DFT results

a pair of neutral Mg and Lu atoms in vacuum (lowest electronic state identified) was studied in scalar-relativistic r2SCAN, where its highest occupied molecular orbital energy at a separation of 2 Å equals -3.65 eV, its highest occupied molecular orbital energy at a separation of 2.2 Å equals -3.77 eV, its highest occupied molecular orbital energy at a separation of 2.4 Å equals -3.49 eV, its highest occupied molecular orbital energy at a separation of 2.6 Å equals -3.62 eV, its highest occupied molecular orbital energy at a separation of 2.8 Å equals -3.45 eV and its highest occupied molecular orbital energy at a separation of 3 Å equals -3.30 eV.